Calculated properties

r2SCAN+rVV10 predicts that F-43m InP(110) on Ia-3 Dy2O3(110) has an ideal work of separation of 0.747 J/m2, a shortest nearest-neighbor distance across the interface of 2.17 Å and an interface dipole of 1.74 eV.